First-principles data

According to r²SCAN0, orthorhombic CaZrO3 in Pnma, #62 has an ε(0) of 33. In the lab, it shows a static permittivity of 28 (perovskite, ceramic).